Calculated properties

Task: estimate the transition-state theory on PBEsol with r2SCAN+rVV10's prefactor result for a Mn adatom on Au(100) (remark: the same calculation in r2SCAN+rVV10 missed its lab check on barriers).
Answer: rate constant k_hop(25 °C) per path, easiest direction 0.0050 s⁻¹, rate constant k_hop(100 °C) per path, easiest direction 5.1 s⁻¹, rate constant k_hop(250 °C) per path, easiest direction 13000 s⁻¹ and rate constant k_hop(400 °C) per path, easiest direction 1e+06 s⁻¹

Q: What does harmonic transition-state theory on RPBE//rev-vdW-DF2 give for the reaction SiH3N(CH3)2* → SiH2N(CH3)2* + H* on Ru/Si-terminated CsCl-type RuSi(110) precovered with 7.2 Cl per nm² (0.97 nm² cell) (remark: the surface itself rearranges; the layer rearranges into a higher form than its reference, and a lower one may exist; the barrier may be too high, as the path starts above the reactants' lowest state; may be too fast, as any rise to the separated fragments isn't counted; the reactant is unbound in this method, so this means little)?
A: The log10 kf(200 °C) in s⁻¹ is 7.7, the log10 kf(300 °C) in s⁻¹ is 8.7 and the log10 kf(400 °C) in s⁻¹ is 9.4.

Task: estimate the PBEsol + non-self-consistent spin-orbit coupling on rescaled r2SCAN geometries result for a free-standing 0.2 nm thick (112) film of Pt2Si (I4/mmm) (1 atomic layer).
Answer: electronic density of states at the Fermi energy, N(EF) 1.03 states/(eV atom)

Q: What does ωB97X-D3(BJ) give for gaseous ZrH(vinyl)3 (name: hydridotrivinylzirconium)?
A: The Zr–H distance (center to ligand) is 1.890 angstrom, the Zr–C distance (center to ligand) is 2.174 angstrom, the carbon–zirconium–carbon angle is 102 deg and the angle subtended at Zr by C and H is 116 deg.

Q: What does PBE0-D3(BJ) on r2SCAN+rVV10 geometries give for the reaction Si-O + CH3OH → Si-OCH3 + H-O of one molecule with one Si-O bond in organosilicate glass (SiCOH) with one methyl group to each Si (modelled as Si22C22O33H66) (at one 1.63 Å bond picked as typical, with the attacked Si bonded to 3 O and 1 C, and the leaving O to 2 Si at an angle of 148° to the bond) (remark: the same calculation in r2SCAN+rVV10 missed its lab check on reaction energies; the glass is a bond-switching model)?
A: The net reaction energy E_rxn (reference: molecule in vacuum and empty glass matrix, negative values favorable) is 0.17 eV.

Task: estimate the RPBE result for a regular Al-O bond near the interface of amorphous Al₂O₃ on monolayer MoS₂ (2.1 Å into the amorphous Al2O3 from interface 1, total charge 0, reaction: Al-O + H2 → Al-H + H-O) (remark: one path at one site in one model; may include a change elsewhere in the stack; not checked against measurements).
Answer: forward energy barrier 1.61 eV

Task: estimate the HSE06-D3(BJ)//r2SCAN+rVV10 with a CCSD(T) cluster correction result for the etch step (*N)SiF3 + HCl(g) → *NH + SiClF3(g) (HCl breaking the last Si-N back bond; once the site has reacted with 2 HF) on (0001) surface of β-Si₃N₄ terminated by F (6.0 nm⁻²) and NH (6.0 nm⁻²) (periodic slab with a lateral area of 1.50 nm²) (remark: not checked against measurements).
Answer: reactant adsorption energy (negative if bound) -0.27 eV, reaction energy ΔEr (free reactants → free products) -0.20 eV, ΔE (separated reactants → adsorbed products) -0.51 eV and desorption energy E_des of the volatile product 0.31 eV

Q: What does ωB97X-D3(BJ) give for the gas-phase protolysis NiCp2 + CH3CH2OH → Ni(CH3CH2O)Cp + CpH?
A: The Ni–C bond distance (reacting bond, first reactant) is 2.19 angstrom, the BO_Mayer(Ni–C) of the reacting bond in reactant 1 is 1.87, the Hirshfeld partial charge on the Ni atom of the first reactant is 0.23 e, the length of the reacting H–O bond in the second reactant is 0.96 angstrom and the Mayer bond order of the reacting H-O bond in the second reactant is 0.98.

Q: What does r2SCAN+rVV10 give for a neutral Te atom on Si's site in H/Si(001)-(2×1) with ε∥ = +1.5% (2.44 nm² slab cell)?
A: The mean nearest-neighbour Te–host distance in the ninth atomic layer is 2.69 angstrom and the mean Te–host bond length at a top-layer site stripped of its H is 2.64 angstrom.

Q: What does r2SCAN+rVV10 give for antipolar orthorhombic ZrO₂ (space group Pbca) in which lanthanum and scandium substitute for 6.25% and 6.25% of the cations, respectively, and 3.12% of the oxygen sites are left empty to compensate (zero external stress, random alloy modelled by one Zr₂₈La₂Sc₂O₆₂ SQS) (remark: not checked against measurements)?
A: The shortest pseudocubic lattice parameter is 5.049 angstrom, the bpc (apc ≤ bpc ≤ cpc) is 5.133 angstrom and the largest of the three pseudocubic cell lengths is 5.277 angstrom.

Task: estimate the HISS result for an interstitial H atom near the interface of Al₂O₃ with In₀.₅Ga₀.₅As(110) (0.3 Å into the amorphous Al2O3 from interface 2, the lower (110) face of In0.5Ga0.5As against Al2O3, bonded to 1 As at charge +1, bonded to 1 Al + 1 Ga at charge -1) (remark: one site in one model; shallow levels aren't counted; includes a wider rearrangement of the stack).
Answer: q(EF = E_VBM), In₀.₅Ga₀.₅As 1 e and lowest-energy charge state with the Fermi level at the In₀.₅Ga₀.₅As CBM -1 e

Q: What does harmonic transition-state theory on RPBE//rev-vdW-DF2 give for the reaction SiH4* + F* → SiH3* + HF* on Si-terminated Mo3Si(110) precovered with 17.7 F per nm² (1.35 nm² cell) (remark: the surface itself rearranges; the layer rearranges into a higher form than its reference, and a lower one may exist; only an estimate, as no saddle converged)?
A: The log10(k_rev/s⁻¹) at 300 °C, per site at unit coverages is 2.4.

Q: What does HSE06 on r2SCAN geometries give for a Zn atom (bonded to 4 O; to 5 O without the defect; 2.72 Å from the defect) at interstitial H (charge -1; as a hydroxyl; nearest metals In at 2.5 Å, In at 2.6 Å, Zn at 2.6 Å, Zn at 2.7 Å and Zn at 2.7 Å) in amorphous InGaZnO_x (In/Ga/Zn molar ratio 3/1/2) (remark: such values missed their lab check; a learned potential made the glass; metals trap two of the electrons, and in HSE06 such forms are almost never as stable as charge +1; includes a lasting rearrangement of the glass)?
A: The C_Q(⁶⁷Zn) is 18.0 MHz.

Q: What does r2SCAN ΔSCF on r2SCAN+rVV10 geometries give for an N atom (in C6H6N; bonded to H and C, and to 2 La of the surface) of the adsorbed product of the step OH* + aniline → NHPh* + H2O on hydroxylated hexagonal La2O3(0001), with 10.0 OH per nm² (coverage 0.83 per nm²) (remark: not checked against measurements; one of several forms of this termination; the surface is metastable, as it has a lower form; the product may have lower forms)?
A: The initial-state part of the N 1s shift (relative to N bonded to 2 H and C in gaseous aniline) is -2.31 eV.

Q: What does r2SCAN meta-GGA give for the complex formed by a Cl-on-C substitution and a Mg-on-Si substitution in 4H-silicon carbide (P6₃mc, no. 186) (most stable geometry for each charge state) (remark: not checked against measurements)?
A: The transition level ε(-1/0) measured from the VBM is 2.36 eV, the ∂(ε(0/-1) − E_VBM)/∂P is 6 meV/GPa and the shift per unit pressure of the (0/-1) trap depth measured from the conduction band edge, EC − ET is -4 meV/GPa.

Task: estimate the r2SCAN meta-GGA result for a free-standing 1.05 nm diameter [10-10] nanowire of rhenium (P6₃/mmc, no. 194) (temperature 300 K, axial current flow, 28 atoms in the 1D unit cell) (remark: not checked against measurements; magnetic here, unlike the bulk, perhaps spuriously; functionals differ widely on its moments).
Answer: Sharvin conductance 5.94 G₀, area-specific ballistic conductance G_bal/A 0.534 ×10¹⁵ S/m², conductance per unit cross section relative to bulk in the ballistic limit 0.480, σ/σ_bulk (same constant τ) 0.197 and majority-spin ballistic conductance fraction G_maj/(G_maj + G_min) 52 %

Task: estimate the HSE06 ΔSCF on r2SCAN+rVV10 geometries result for a P atom (bonded to 3 H, and to Zn of the surface) of intact adsorbed PH3 on hydroxylated wurtzite ZnO(0001) (5.6 bridging OH/nm²) (areal coverage of 0.92 per square nanometer) (remark: its lab check passed, but had no case like this; the slab has an unscreened polarization field; the slab's own field lowers the top's lines by roughly 0.2 eV against the substrate's; a bond of the surface opens).
Answer: P 2p3/2 BE (vs. E_vac of the adsorbate-free surface, one-point calibration to experiment) 135.34 eV

Q: What does ωB97M-V//ωB97X-D3(BJ) give for the silylation Pt(acac)2 + SiH₂Cl₂ → Pt(SiHCl₂)(acac) + acacH in the gas phase (Hacac: acetylacetone (enol), acac: acetylacetonate)?
A: The Eckart transmission coefficient for the highest-energy transition state at 100 °C is 1, the Eckart transmission coefficient for the highest-energy transition state at 200 °C is 1, the Eckart transmission coefficient for the highest-energy transition state at 300 °C is 1 and the Eckart transmission coefficient for the highest-energy transition state at 400 °C is 1.

Task: estimate the PBE0-D3(BJ)//ωB97X-D3(BJ) result for the EI channel yielding rearranged [N(Si(CH3)3)2]⁺ and neutral SiF₃ from gas-phase SiF₃(N(Si(CH3)3)2), with 2 electrons outgoing (hmds: bis(trimethylsilyl)amido) (remark: not checked against measurements).
Answer: Eth (thermochemical, 0 K) 10.78 eV

Q: What does r2SCAN+rVV10//rev-vdW-DF2 give for the reaction Co(iPr-amd)2(g) + Si2H6(g) → CoSi2(s) + 2 HiPr-amd(g) + 2 H2(g) (HiPr-amd: N,N'-diisopropylacetamidine, iPr-amd: N,N'-diisopropylacetamidinate) (remark: this method missed its lab check, putting depositions too far uphill)?
A: The ZPE-uncorrected reaction energy (electronic energies only) is -3.12 eV, the Gibbs free energy of reaction at 200 °C and 1 bar partial pressure of each gas is -4.23 eV, the Gibbs free energy of reaction at 300 °C and 1 bar partial pressure of each gas is -4.47 eV and the Gibbs free energy of reaction at 400 °C and 1 bar partial pressure of each gas is -4.72 eV.

Q: What does r2SCAN meta-GGA give for an O atom (bonded to 1 Ga and 3 Zn; 3.31 Å from the defect) at interstitial H (charge -1; as a hydroxyl; nearest metals Zn at 2.2 Å, Ga at 2.5 Å, Zn at 2.5 Å, Zn at 2.7 Å and Ga at 3.0 Å) in amorphous Ga-Zn oxide (Ga:Zn = 1:1) (remark: such values missed their lab check; a learned potential made the glass; metals trap two of the electrons)?
A: The C_Q (e²qQ/h) of ¹⁷O is -2.85 MHz and the quadrupolar asymmetry is 0.56.

Q: What does ωB97X-D3(BJ) give for the encounter complex of RuF₅ and HN(CH₃)₂ in the gas-phase protolysis yielding Ru(N(CH₃)₂)F₄ and HF (quartet state)?
A: The molar entropy at 298 K and 1 bar referenced to the isolated reactants is -183.5 J/(mol K), the total Hirshfeld charge of the reactant 1 fragment is -0.34 e and the net unpaired spin population on the atoms from the first reactant is 3.00.

Q: What does r2SCAN molecular dynamics give for a recoiling O atom in IGZO (layered, Ga/Zn ordering, b < a < c, PKA with 2 Ga and 2 Zn nearest neighbours, 182 atoms at 0 K, fired in the [0.73 1 0.09] direction, 38° from the closest bond, track passing 0.5 Å from the O atom 3.2 Å ahead, one simulation of a 15.7 eV kick)?
A: The final number of gallium vacancies (V_Ga) is 0.00, the final number of indium vacancies (V_In) is 0.00, the final number of oxygen vacancies (V_O) is 1, the final number of zinc vacancies (V_Zn) is 0.00, the number of displaced atoms remaining (interstitial, off-site or antisite) is 2 and the N_repl (same-species replacements) is 0.00.

Task: estimate the ωB97M-V/SMD//B3LYP-D4 result for Ge–Ge bond cleavage by water in the Ge cluster model Ge(GeH₃)(OH)₂-GeH₃ in the aqueous phase (without additional explicit water molecules, etchant 1 mol L⁻¹, direct path (no adduct)) (remark: this method missed its lab check).
Answer: complexation free energy at 25 °C (reactant complex minus separated reactants) 9.7 kJ mol⁻¹, free energy of the activated complex relative to the isolated reactants, Ge-O bond forming as the Ge-Ge bond breaks with H transfer, 25 °C 163.2 kJ mol⁻¹ and relative Gibbs energy of the post-reaction complex (25 °C, separated reactants as zero) 1.4 kJ mol⁻¹

Q: What does r2SCAN+rVV10 give for Ru(EtCp)2 adsorbed on bare GaAs(110) (undissociated, 0.74 molecules/nm²)?
A: The adsorbate charge state from Bader charge analysis (net charge, electron gain negative) is -0.01 e and the ΔE_vac on adsorption is -0.61 eV.

Q: What does RPBE//r2SCAN+rVV10 give for the reaction Cl* + H* → HCl(g) (recombinative desorption) at two bonded surface atoms (In-Cl and N-H) on otherwise clean InN(112̄0) surface (1.40 nm² slab cell) (remark: r2SCAN+rVV10 missed its lab check on barriers; no saddle was found)?
A: The energy barrier is 2.07 eV.

Q: What does RPBE//r2SCAN+rVV10 give for the ligand transfer Cl* + HCOOH → HCOO* + HCl, which hands HCOO to a top La atom (originally bonded to 8 Cl) on (101̄0) facet of LaCl₃ (lateral cell area of 1.96 nm²) (remark: r2SCAN+rVV10 missed its lab check on barriers)?
A: The activation energy from the adsorbed state is 1.23 eV, the energy of the TS referenced to the separated reactants is 0.75 eV and the reverse barrier from the adsorbed products is 0.88 eV.

Q: What does HSE06 hybrid DFT give for Hf on C's site in C (Fd-3m) (charge +1, spin 1/2, about Cs symmetry, nucleus: Hf with 12 C at 1.89 to 2.66 Å, part of the defect, 1.89 Å from the atom with the most spin) (remark: hardly checked against measurements for such a metal; the orbital term is left out, and may be large; the isotropic part lacks core polarization)?
A: The isotropic component of the ¹⁷⁷Hf hyperfine tensor is -46.5 MHz and the dipolar ¹⁷⁷Hf hyperfine coupling constant T (A∥ = a_iso + 2T) is 32.3 MHz.

Q: What does PBE0-D3(BJ) on r2SCAN+rVV10 geometries give for the reaction Ta-N + HBr → Ta-Br + H-N of one molecule with one Ta-N bond in amorphous phase of Ta₃N₅ (minimum from a search over such bonds) (remark: the same calculation in r2SCAN+rVV10 missed its lab check on reaction energies; a learned potential made the glass; the search is unsure in glasses with a metal; the attacked bond doesn't fully break)?
A: The net reaction energy E_rxn (reference: molecule in vacuum and empty glass matrix, negative values favorable) is -0.95 eV.

Q: What does B3LYP-D4/C-PCM with no outer waters give for the aqueous species Hf(H₃SiO₄)(OH)₂(H₂O)₃⁺ (distorted octahedral, singlet, ligand bound by 1 O, protonated at O ×3; ligand, in any protonation state: silicate)?
A: The highest harmonic vibrational frequency is 3851 cm^-1.

Task: estimate the DFT (PBEsol) result for the band of the symmetric C-H stretch of CH3 bonded to In (2 modes per cell) at the reacting site after the step O-H* + InMe3 → O-InMe2* + CH4 on hydroxylated monoclinic HfO2(-111), with 2.3 terminal OH and 2.3 bridging OH per nm² (1.3 nm² cell) (remark: another conformer than in r2SCAN+rVV10; the product may have lower forms).
Answer: average interatomic distance in the bonds that stretch 1.102 angstrom

Task: estimate the PBEsol + non-self-consistent spin-orbit coupling on rescaled r2SCAN geometries result for a free-standing 0.73 nm thick (100) film of AlPt (P2₁3, no. 198) (6-atomic-layer slab, both sides Al/Pt-terminated and cleaved 0.92 Å above the next Al/Pt plane, top side covered by an ordered N overlayer (4.2 atoms nm⁻²), at 300 K, current parallel to the more conductive in-plane <100> axis) (remark: not checked against measurements).
Answer: ballistic electrical conductance per unit width with a rigid -0.2 eV shift of the Fermi level 2.99 G₀/nm, ballistic electrical conductance per unit width with a rigid -0.1 eV shift of the Fermi level 2.76 G₀/nm, ballistic electrical conductance per unit width with a rigid +0.1 eV shift of the Fermi level 3.44 G₀/nm and ballistic electrical conductance per unit width with a rigid +0.2 eV shift of the Fermi level 2.68 G₀/nm